thermal ALD of Rh on Rh(111) from Rh(hfac)(CO)2, then AlH3(N(CH3)3), doses: 10 Pa for 2 s then 100 Pa for 10 s, with 5 s purges, hfac: hexafluoroacetylacetonate
functional: a mean-field microkinetic model on RPBE//rev-vdW-DF2 (worse than guessing on published processes)
remark: this model missed its lab check; the model has no sink for the precursor's carbon, so any that stays limits growth; the cycles deposit an excess of the co-reactant's metal, with solid RhAl favoured; the co-reactant alone keeps depositing its own metal
net Rh atom uptake per ALD cycle at 300 °C: 0.00 atoms/nm²
net Rh atom uptake per ALD cycle at 400 °C: 0.00 atoms/nm²